BaB2S (P4/mmm)
functional: r²SCAN+rVV10
bulk modulus B: 71 GPa

wolframite-type nickel tungstate, (010) facet
functional: r²SCAN+U+rVV10
semilocal EA: 3.80 eV
semilocal ionisation potential IP = E_vac − EV: 6.92 eV

Rb2TlAsO3 (P213)
functional: r2SCAN
calculated density: 5.26 g/cc
E_coh per atom: 3.64 eV per atom

ZnCd3Ti4B7 (P-3m1, No. 164)
functional: r2SCAN
total magnetic moment per atom: 0.00 μB/atom

Al4RuCo3 (R-3m, No. 166)
functional: r2SCAN
calculated band gap Eg: 0.00 eV

CaY6TcSi8O28 (P1), (1-10) surface
functional: r2SCAN
surface energy: 1.18 J m⁻²

TiBeCu2Te4 (P-42m, No. 111)
functional: HSEsol
E_form: -0.51 eV per atom

ordered Hf2In0.5Ga0.5N (Pmmn, No. 59), (001) facet
functional: r2SCAN
E_vac − EF: 3.69 eV

Ag3Ga2Te5 (C2)
functional: r2SCAN
bulk modulus B: 46 GPa

MgPb2CaO6 (R3, No. 146)
functional: r2SCAN
bulk modulus B: 130 GPa

tri-α-PbO2-type zinc tantalate, (131) facet
functional: band alignment (HSE06, as a correction to r²SCAN)
ΔEc vs cubic SiC (HSE06): 0.55 eV
valence-band discontinuity ΔEv seen by holes from cubic SiC (HSE06 hybrid functional): 1.97 eV
minimum band offset relative to cubic SiC at the most stable surface (HSE06): 0.55 eV

strontium boroarsenate (P31, No. 144), neutral vacant oxygen site, O-rich conditions
functional: r2SCAN
formation energy E_f: 2.25 eV